Calculated properties

With r2SCAN, intrinsic part, bands filled at 300 K, we obtain for Ba3OsO7 (P4/mbm) a spin Hall conductivity in r2SCAN with the spin along its own flow of 1 ħ/e S/cm and a spin Hall conductivity in r2SCAN of 5 ħ/e S/cm.

With r2SCAN, intrinsic part, bands filled at 300 K, we obtain for CrB-type niobium monoboride a spin Hall conductivity in r2SCAN with the spin along its own flow of 33 ħ/e S/cm and a spin Hall conductivity in r2SCAN of -397 ħ/e S/cm.

With r2SCAN, intrinsic part, bands filled at 300 K, we obtain for Pt2B (Pnnm) a spin Hall conductivity in r2SCAN with the spin along its own flow of 23 ħ/e S/cm and a spin Hall conductivity in r2SCAN of 362 ħ/e S/cm.

Calculations on Pd2GaTe (P2_1/c) with r2SCAN, intrinsic part, bands filled at 300 K yield a spin Hall conductivity in r2SCAN with the spin along its own flow of 130 ħ/e S/cm and a spin Hall conductivity in r2SCAN of 44 ħ/e S/cm.

With r2SCAN, intrinsic part, bands filled at 300 K, we obtain for W2GaC (P6_3/mmc) a spin Hall conductivity in r2SCAN with the spin along its own flow of 12 ħ/e S/cm and a spin Hall conductivity in r2SCAN of -477 ħ/e S/cm.

With r2SCAN, intrinsic part, bands filled at 300 K, we obtain for ullmannite-type PdSbSe a spin Hall conductivity in r2SCAN with the spin along its own flow of 114 ħ/e S/cm and a spin Hall conductivity in r2SCAN of 210 ħ/e S/cm.

Calculations on Zr5CdPb3 (P6_3/mcm) with r2SCAN, intrinsic part, bands filled at 300 K yield a spin Hall conductivity in r2SCAN with the spin along its own flow of 218 ħ/e S/cm and a spin Hall conductivity in r2SCAN of -199 ħ/e S/cm.

With r2SCAN, intrinsic part, bands filled at 300 K, we obtain for Sr2Ga3 (Cmcm) a spin Hall conductivity in r2SCAN with the spin along its own flow of 30 ħ/e S/cm and a spin Hall conductivity in r2SCAN of 24 ħ/e S/cm.

Calculations on padmaite (BiPdSe) with r2SCAN, intrinsic part, bands filled at 300 K yield a spin Hall conductivity in r2SCAN with the spin along its own flow of 48 ħ/e S/cm and a spin Hall conductivity in r2SCAN of 470 ħ/e S/cm.

With r2SCAN, intrinsic part, bands filled at 300 K, we obtain for titanium silicocarbide (P6_3/mmc) a spin Hall conductivity in r2SCAN with the spin along its own flow of 104 ħ/e S/cm and a spin Hall conductivity in r2SCAN of -142 ħ/e S/cm.

With r2SCAN, intrinsic part, bands filled at 300 K, we obtain for La4CoIn (C2/m) a spin Hall conductivity in r2SCAN with the spin along its own flow of 88 ħ/e S/cm and a spin Hall conductivity in r2SCAN of 30 ħ/e S/cm.

Calculations on B33 ZrPd with r2SCAN, intrinsic part, bands filled at 300 K yield a spin Hall conductivity in r2SCAN with the spin along its own flow of 42 ħ/e S/cm and a spin Hall conductivity in r2SCAN of 54 ħ/e S/cm.